r²SCAN+rVV10 gives a Pca2_1 Hf0.5Zr0.5O2 (011) slab in vacuum (8 cation layers) (polar axis: c, ordering: alternate Hf/Zr planes, positive face: F⁻ added, negative face: O → F, count on each face: 1 per 37 Å² cell) (remark: not checked against measurements) a (d_7,8 − d_bulk)/d_bulk for cation planes numbered from the +P face of -9.5 %.
r²SCAN+rVV10//rev-vdW-DF2 gives loss of one Br atom from adsorbed SiBr2CH3 to the surface, forming SiBrCH3* and Br*, on Si-terminated TiSi2 (C54) (111) (remark: the same calculation in rev-vdW-DF2 missed its lab check) a forward activation barrier from the adsorbed reactant of 0.09 eV.
PBEsol ΔSCF on r²SCAN+rVV10 geometries predicts that a surface Ru atom (bonded to 9 Ru, and to Cl and Nb of the adsorbate; 0.1 Å above the adsorbate-free surface's top heavy atom; one of 2 alike) beside intact adsorbed NbCl5 on clean (0001) surface of ruthenium (0.99 nm⁻² coverage) (remark: its lab check passed, but had no case like this) has a Ru 3d5/2 BE (vs. EF, one-point calibration to experiment) of 279.79 eV and a ΔBE(Ru 3d5/2) vs. the substrate peak of -0.20 eV.
ωB97M(2)//PBE0-D3(BJ) gives the gas-phase reaction [ZnCl(OMe)]2 → 2 ZnCl(OMe) (remark: not checked against measurements) a ΔH_diss at 298 K of 191.5 kJ/mol.